First-principles data

When Fe₃CoP₄ in Pm, no. 6 is calculated with r²SCAN, the Fe 3d electron count per atom (filled states) is 7.0, the normalized first moment of the occupied Fe 3d projected density of states about E_F is -2.72 eV, the Co 3d electron count per atom (filled states) is 8.0, the normalized first moment of the occupied Co 3d projected density of states about E_F is -2.74 eV, the P 3p electron count per atom (filled states) is 3.5 and the normalized first moment of the occupied P 3p projected density of states about E_F is -5.54 eV. When IrV₃Te₈ in C2/m, no. 12 is calculated with r2SCAN+rVV10, the Ir 5d electron count per atom (filled states) is 8.1, the normalized first moment of the occupied Ir 5d projected density of states about E_F is -3.20 eV, the V 3d electron count per atom (filled states) is 3.9, the normalized first moment of the occupied V 3d projected density of states about E_F is -1.68 eV, the Te 5s electron count per atom (filled states) is 1.9 and the normalized first moment of the occupied Te 5s projected density of states about E_F is -11.27 eV.